Q: What does r2SCAN on r2SCAN+rVV10 geometries give for a slab model of the orthorhombic Pca21 Hf0.5Zr0.5O2 (111) surface (free-standing, 6 cation layers) (polar axis c, Hf and Zr in alternate planes, with 1 × (OH⁻ added on the positive face and H⁺ added on the negative face), doped with 2 La for Hf and 1 O vacancy per 45 Å² cell, dopants in the outermost cation layer at the polarization's negative face) (remark: not checked against measurements; sensitive to the arrangement of H)?
A: The Δ[E_vac(+P face) − E_vac(−P face)] on doping is 0.60 eV.